Calculated properties

Within GFN1-xTB (tight binding), AlB5N6 [P3m1] (-2.4% biaxial strain in the (10-10) plane) is found to have an energy difference ΔE with respect to the unstrained lattice of 19.52 meV atom⁻¹ and a mean in-plane stress (negative in compression) of -20.16 GPa.

Within MACE-MPA-0 (machine-learned potential), MgZnSc4Se8 [F-43m] (-0.5% biaxial strain in the (001) plane) is found to have an energy difference ΔE with respect to the unstrained lattice of 0.257 meV atom⁻¹ and a mean in-plane stress (negative in compression) of -0.333 GPa.

Within DFT (PBEsol), RbMg4Bi3 [P4/mmm, tetragonal] is found to have a lowest ω_opt(Γ) (< 0 if imaginary) of 41.81 1/cm.

AsSb [P63mc] was studied in r²SCAN+rVV10, where its formation enthalpy equals 0.21 eV/atom.